Simulation summary

tetragonal HfZr<sub>2</sub>Pt<sub>9</sub> (space group P4/mmm) by r2SCAN -> density of states at the Fermi energy 0.076 per eV per atom
rhombohedral SrPdZn<sub>2</sub> (space group R3m) by r2SCAN -> density of states at the Fermi energy 0.47 per eV per atom
SrAgZnAl2 (space group Imm2) by r2SCAN -> density of states at the Fermi energy 0.45 per eV per atom
tetragonal NbRh<sub>4</sub>Zn<sub>3</sub> (space group P4/mmm) by r2SCAN -> density of states at the Fermi energy 0.24 per eV per atom
tetragonal Ca<sub>2</sub>Rh<sub>5</sub>ZnSi<sub>2</sub> (space group P4/mbm) by r2SCAN -> density of states at the Fermi energy 0.35 per eV per atom
orthorhombic Ca<sub>2</sub>NiRh<sub>4</sub>B<sub>4</sub> (space group Fmmm) by r2SCAN -> density of states at the Fermi energy 0.10 per eV per atom
monoclinic Ba<sub>5</sub>GaBr<sub>5</sub> (space group C2/m) by r²SCAN+rVV10 -> density of states at the Fermi energy 0.22 per eV per atom
Sc3MgC (space group C2/m) by r2SCAN -> density of states at the Fermi energy 0.62 per eV per atom
monoclinic Hf<sub>4</sub>ON (space group P2<sub>1</sub>/c) by r2SCAN -> density of states at the Fermi energy 0.43 per eV per atom
Y3Mg2Pt3 (space group P63/mcm) by r2SCAN -> density of states at the Fermi energy 0.67 per eV per atom
orthorhombic Y2IrAuAl4 (space group Amm2) by r2SCAN -> density of states at the Fermi energy 0.35 per eV per atom
SrPd2SnSi (space group P4/nmm) by r2SCAN -> density of states at the Fermi energy 0.47 per eV per atom